DFT results

With HSEsol, we obtain for RbGaBr$_{4}$ [Pnma] a calculated band gap of 4.7 eV.
Calculations on Rb$_{2}$VRh$_{3}$As$_{4}$ [Cmme] with GGA-PBEsol (remark: the magnetic order is undecided) yield a largest atom-resolved magnetic moment of 1.11 μB, a magnetization of 0.00 T, a spin polarization ratio at the Fermi energy (absolute value) of 0.0 % and an energy advantage of parallel spin alignment over the best alternative arrangement of -2 meV per magnetic atom.